Simulation summary

With r²SCAN, we obtain for Hf5NiSb3 (No. 193) a Bader partial charge averaged over Hf sites of 1.21 e, a Bader partial charge averaged over Ni sites of -1.43 e and a Bader partial charge averaged over Sb sites of -1.54 e.

With r²SCAN+rVV10, we obtain for In(NO3)3·5H2O (No. 15) an energy above the hull (EAH) of 0.0 meV atom⁻¹, an atomisation energy per atom of 3.75 eV/atom and a calculated density of 2.50 g/cm³.

With r²SCAN+rVV10, we obtain for K6VP4 (P63mc) a net spin moment of 0.09 μ_B/atom.

With r²SCAN+rVV10, we obtain for C16H8F6 (No. 15) a mh at 13° to the (100) plane normal of 7.0 m_0 and a hole effective mass at 13° from the c axis of 15 m_0.

Calculations on Sr3P2 (No. 164) with r²SCAN+rVV10 yield an enthalpy of formation of -1.26 eV/atom. Experiment gives Sr3P2 (phase not stated) a formation enthalpy of -160.03 kcal/mol, or -1.3879 eV/atom (298 K).

With r²SCAN shifted to the HSE06 gap, we obtain for Ba2ScNbS6 (No. 166) a n∞ of 3.13, a high-frequency relative permittivity of 9.79, an index of refraction at 589 nm of 3.17, an optical birefringence (λ → ∞) of 0.052, a Δn at 589 nm of 0.556 and a direct absorption onset at α = 1 μm⁻¹ of 1.12 eV.

With r²SCAN+rVV10, we obtain for Ba2CdSbP (No. 11) an enthalpy of formation of -1.06 eV/atom.

With r²SCAN+rVV10, we obtain for La4Sb3N2 (No. 12) a free-carrier plasma frequency of 1.85 eV, a √⟨v_F²⟩ of 2.65 ×10⁵ m/s, a figure of merit ρ0λ of 44.4 ×10⁻¹⁶ Ω m², a lowest Drude plasma frequency of 1.13 eV, an ωp,max of 2.60 eV and a ρ × λ (best axis) of 27.8 ×10⁻¹⁶ Ω m².

Calculations on LiTb5Sn3 (P63/mcm) with r²SCAN (remark: 4f moments left out) yield a d(log moment)/d(log volume) of 0.48 and a bulk modulus under hydrostatic loading of 61.0 GPa.

Calculations on Sc2GaS4 (No. 227) with r²SCAN (remark: metallic, and in good metals electrons carry most of the heat) yield a B/G ratio of 2.10, a longitudinal wave speed cL of 6.10 km s⁻¹, a transverse elastic wave velocity vt of 3.29 km s⁻¹, an average sound velocity of 3.67 km s⁻¹, a Debye temperature θD of 399 K and a minimal lattice thermal conductivity (k_min) of 0.94 W/(m·K).

With r²SCAN+rVV10, we obtain for Sn4SbAsSe2 (No. 10) an absorption cross section per particle volume (C_abs/V) for a small sphere immersed in water, 400 to 700 nm of 8.8 μm²/μm³ and an absorption cross section per particle volume (C_abs/V) for a small sphere immersed in water, 700 to 1350 nm of 4.1 μm²/μm³.

With r²SCAN+rVV10 shifted to the HSE06 gap, we obtain for ordered Rb0.5Na0.5HgBr3 (No. 148) a refractive index at 589 nm (E ⊥ c) of 1.94 and an index of refraction for c-polarized light (589 nm) of 1.90.

With r²SCAN, we obtain for RbBi2F8 (No. 12) a computed band gap of 0.00 eV.

Calculations on SrCaMgCl6 (No. 163) with r²SCAN+rVV10 shifted to the HSE06 gap yield a refractive index at 589 nm (E ⊥ c) of 1.70 and an index of refraction for c-polarized light (589 nm) of 1.68.

With r²SCAN, we obtain for Li2Au5Cd (No. 139) a resistivity–mean free path product along the worst axis of 10.5 ×10⁻¹⁶ Ω m².

Calculations on YIrGa3 (No. 221) with r²SCAN yield a Bader partial charge averaged over Y sites of 1.62 e, a Bader partial charge averaged over Ir sites of -1.51 e and a Bader partial charge averaged over Ga sites of -0.04 e.